First-principles data

| formula | case | method | remark | result |
|---|---|---|---|---|
| low-density amorphous InGaZnO$_{4}$ (5.53 g/cm³) | O atom (bonded to 3 In and 1 Zn; 3.06 Å from the defect) at an O vacancy holding one H (charge -1; as H on metal; the missing O was bonded to 1 In, 1 Ga and 1 Zn; nearest metals Zn at 1.8 Å, In at 2.4 Å, Ga at 2.8 Å, In at 2.9 Å and Zn at 3.0 Å) | DFT-r2SCAN | not checked against measurements; a learned potential made the glass; metals trap two of the electrons, and in HSE06 such forms are almost never as stable as charge +1; includes a lasting rearrangement of the glass; without the cell's charged background, about 0.2 eV higher per unit of positive charge; with the core hole its sign may differ | O 1s binding energy shift without final-state effects, relative to the O average in the defect-free film -0.18 eV; O 1s binding energy shift without final-state effects, relative to the same atom in the absence of the defect 0.08 eV |
| amorphous phase of In-Ga-Zn-O with 10:1:1 cation stoichiometry | O atom (bonded to 4 In; 3.06 Å from the defect) at an O vacancy (charge +2; the missing O was bonded to 3 In and 1 Zn; nearest metals In at 2.5 Å, In at 2.5 Å, In at 2.6 Å, Zn at 2.7 Å and In at 3.3 Å) | DFT-r2SCAN | not checked against measurements; a learned potential made the glass; without the cell's charged background, about 0.2 eV higher per unit of positive charge; with the core hole its sign may differ | O 1s binding energy shift without final-state effects, relative to the O average in the defect-free film -0.19 eV; O 1s binding energy shift without final-state effects, relative to the same atom in the absence of the defect -0.04 eV |
| amorphous In-Ga oxide (In:Ga = 2:1) | O atom (bonded to 3 In and 1 Ga; to 4 In without the defect; 3.58 Å from the defect) at interstitial H (charge +1; as a hydroxyl; nearest metals Ga at 2.5 Å, Ga at 2.6 Å, In at 2.7 Å, In at 2.8 Å and In at 2.9 Å) | DFT-r2SCAN | not checked against measurements; a learned potential made the glass; without the cell's charged background, about 0.2 eV higher per unit of positive charge; with the core hole its sign may differ | O 1s binding energy shift without final-state effects, relative to the O average in the defect-free film 0.38 eV; O 1s binding energy shift without final-state effects, relative to the same atom in the absence of the defect 0.25 eV |
| In-Zn-O in the amorphous phase (In:Zn at. ratio 1:1) | O atom (bonded to 3 In; 3.32 Å from the defect) at an O vacancy holding two H (charge 0; as two H on metals; the missing O was bonded to 4 In; nearest metals In at 2.1 Å, In at 2.1 Å, In at 2.3 Å, In at 2.5 Å and In at 3.5 Å) | DFT-r2SCAN | not checked against measurements; a learned potential made the glass; includes a lasting rearrangement of the glass; with the core hole its sign may differ | O 1s binding energy shift without final-state effects, relative to the O average in the defect-free film -0.44 eV; O 1s binding energy shift without final-state effects, relative to the same atom in the absence of the defect -0.01 eV |
| amorphous In-Ga-Zn oxide (In:Ga:Zn = 3:1:2) | O atom (bonded to 1 In, 1 Ga and 2 Zn; 2.91 Å from the defect) at an O vacancy (charge +2; the missing O was bonded to 2 In and 2 Zn; nearest metals Zn at 2.1 Å, In at 2.4 Å, In at 2.5 Å, Zn at 2.5 Å and In at 3.2 Å) | DFT-r2SCAN | not checked against measurements; a learned potential made the glass; without the cell's charged background, about 0.2 eV higher per unit of positive charge; with the core hole its sign may differ | O 1s binding energy shift without final-state effects, relative to the O average in the defect-free film 0.51 eV; O 1s binding energy shift without final-state effects, relative to the same atom in the absence of the defect 0.19 eV |
| amorphous phase of In-Ga-Zn-O with 3:1:1 cation stoichiometry | O atom (bonded to 4 In; 3.45 Å from the defect) at an O vacancy (charge 0; the missing O was bonded to 3 In and 1 Ga; nearest metals In at 2.1 Å, In at 2.1 Å, Ga at 2.2 Å, In at 2.4 Å and In at 2.6 Å) | DFT-r2SCAN | not checked against measurements; a learned potential made the glass; it may ionize in a larger cell; with the core hole its sign may differ | O 1s binding energy shift without final-state effects, relative to the O average in the defect-free film -0.36 eV; O 1s binding energy shift without final-state effects, relative to the same atom in the absence of the defect 0.13 eV |
| In-Ga-O in the amorphous phase (In:Ga at. ratio 1:1) | O atom (bonded to 2 In and 1 Ga; 3.56 Å from the defect) at interstitial H (charge -1; as a hydroxyl; nearest metals In at 2.6 Å, In at 2.7 Å, Ga at 2.8 Å, In at 2.8 Å and In at 3.0 Å) | DFT-r2SCAN | not checked against measurements; a learned potential made the glass; the structure isn't a minimum in HSE06; metals trap two of the electrons, and in HSE06 such forms are almost never as stable as charge +1; includes a lasting rearrangement of the glass; without the cell's charged background, about 0.2 eV higher per unit of positive charge; with the core hole its sign may differ | O 1s binding energy shift without final-state effects, relative to the O average in the defect-free film -0.56 eV; O 1s binding energy shift without final-state effects, relative to the same atom in the absence of the defect 0.07 eV |
| In-Zn-O in the amorphous phase (In:Zn at. ratio 1:3) | O atom (bonded to 1 In and 3 Zn; 4.00 Å from the defect) at an O vacancy (charge 0; the missing O was bonded to 1 In and 3 Zn; nearest metals Zn at 1.7 Å, Zn at 1.9 Å, In at 2.2 Å, Zn at 2.4 Å and Zn at 3.1 Å) | DFT-r2SCAN | not checked against measurements; a learned potential made the glass; it may ionize in a larger cell; with the core hole its sign may differ | O 1s binding energy shift without final-state effects, relative to the O average in the defect-free film 0.19 eV; O 1s binding energy shift without final-state effects, relative to the same atom in the absence of the defect 0.01 eV |
| amorphous In-Ga-Zn oxide (In:Ga:Zn = 2:2:1) | O atom (neighbours Zn at 1.99 Å (which has 4 O), In at 2.12 Å (5 O), In at 2.21 Å (5 O), In at 2.25 Å (6 O)), defect-free, quenched sample 5 | DFT-r2SCAN | not checked against measurements; a learned potential made the glass | O 1s binding energy shift without final-state effects, relative to the O average in the defect-free film 0.14 eV |
| amorphous In-Ga-Zn oxide (In:Ga:Zn = 1:2:1) | O atom (bonded to 1 In, 2 Ga and 1 Zn; to 1 In and 2 Ga without the defect; 3.65 Å from the defect) at interstitial H (charge -1; as a hydroxyl; nearest metals Zn at 2.3 Å, Ga at 2.4 Å, Zn at 2.9 Å, In at 2.9 Å and Ga at 3.0 Å) | DFT-r2SCAN | not checked against measurements; a learned potential made the glass; metals trap two of the electrons, and in HSE06 such forms are almost never as stable as charge +1; includes a lasting rearrangement of the glass; without the cell's charged background, about 0.2 eV higher per unit of positive charge; with the core hole its sign may differ | O 1s binding energy shift without final-state effects, relative to the O average in the defect-free film -0.17 eV; O 1s binding energy shift without final-state effects, relative to the same atom in the absence of the defect 0.02 eV |
| In-Ga-O in the amorphous phase (In:Ga at. ratio 3:1) | O atom (bonded to 1 In and 2 Ga; 2.50 Å from the defect) at interstitial H (charge +1; as a hydroxyl; nearest metals Ga at 2.4 Å, In at 2.5 Å, Ga at 2.5 Å, In at 2.5 Å and In at 2.6 Å) | DFT-r2SCAN | not checked against measurements; a learned potential made the glass; the structure isn't a minimum in HSE06; without the cell's charged background, about 0.2 eV higher per unit of positive charge; with the core hole its sign may differ | O 1s binding energy shift without final-state effects, relative to the O average in the defect-free film 0.05 eV; O 1s binding energy shift without final-state effects, relative to the same atom in the absence of the defect 0.04 eV |
| In-Zn-O in the amorphous phase (In:Zn at. ratio 1:5) | O atom (bonded to 1 In and 3 Zn; 2.48 Å from the defect) at interstitial H (charge -1; as H on metal; nearest metals Zn at 1.7 Å, Zn at 1.9 Å, Zn at 2.3 Å, Zn at 2.6 Å and Zn at 3.1 Å) | DFT-r2SCAN | not checked against measurements; a learned potential made the glass; usually not the lowest form at this charge; without the cell's charged background, about 0.2 eV higher per unit of positive charge; with the core hole its sign may differ | O 1s binding energy shift without final-state effects, relative to the O average in the defect-free film 0.03 eV; O 1s binding energy shift without final-state effects, relative to the same atom in the absence of the defect -0.30 eV |
| amorphous In2O3 | O atom (bonded to 4 In; 3.56 Å from the defect) at an O vacancy (charge +2; the missing O was bonded to 3 In; nearest metals In at 2.5 Å, In at 2.7 Å, In at 2.8 Å, In at 2.9 Å and In at 3.6 Å) | DFT-r2SCAN | not checked against measurements; a learned potential made the glass; without the cell's charged background, about 0.2 eV higher per unit of positive charge; with the core hole its sign may differ | O 1s binding energy shift without final-state effects, relative to the O average in the defect-free film 0.45 eV; O 1s binding energy shift without final-state effects, relative to the same atom in the absence of the defect 0.14 eV |
| amorphous phase of In-Ga-Zn-O with 1:3:2 cation stoichiometry | O atom (bonded to 1 In, 1 Ga and 2 Zn; 2.45 Å from the defect) at an O vacancy holding one H (charge -1; as H on metal; the missing O was bonded to 3 Ga and 1 Zn; nearest metals Ga at 2.0 Å, Ga at 2.2 Å, Ga at 2.4 Å, Zn at 2.4 Å and Ga at 3.0 Å) | DFT-r2SCAN | not checked against measurements; a learned potential made the glass; it may ionize in a larger cell; metals trap two of the electrons, and in HSE06 such forms are almost never as stable as charge +1; includes a lasting rearrangement of the glass; without the cell's charged background, about 0.2 eV higher per unit of positive charge; with the core hole its sign may differ | O 1s binding energy shift without final-state effects, relative to the O average in the defect-free film -0.37 eV; O 1s binding energy shift without final-state effects, relative to the same atom in the absence of the defect -0.34 eV |
| amorphous In-Ga-Zn oxide (In:Ga:Zn = 2:1:1) | O atom (bonded to 2 In, 1 Ga and 1 Zn; 2.78 Å from the defect) at an O vacancy (charge 0; the missing O was bonded to 1 In, 1 Ga and 1 Zn; nearest metals Ga at 1.5 Å, In at 1.9 Å, Zn at 2.5 Å, Ga at 3.4 Å and Zn at 3.5 Å) | DFT-r2SCAN | not checked against measurements; a learned potential made the glass; with the core hole its sign may differ | O 1s binding energy shift without final-state effects, relative to the O average in the defect-free film 0.39 eV; O 1s binding energy shift without final-state effects, relative to the same atom in the absence of the defect 0.13 eV |
| amorphous phase of In-Ga-Zn-O with 4:2:3 cation stoichiometry | O atom (bonded to 1 In, 1 Ga and 2 Zn; 2.61 Å from the defect) at an O vacancy holding one H (charge +1; as H on metal; the missing O was bonded to 2 In and 2 Ga; nearest metals Ga at 1.8 Å, Ga at 2.1 Å, In at 2.5 Å, In at 2.5 Å and Zn at 3.2 Å) | DFT-r2SCAN | not checked against measurements; a learned potential made the glass; without the cell's charged background, about 0.2 eV higher per unit of positive charge; with the core hole its sign may differ | O 1s binding energy shift without final-state effects, relative to the O average in the defect-free film 0.30 eV; O 1s binding energy shift without final-state effects, relative to the same atom in the absence of the defect -0.16 eV |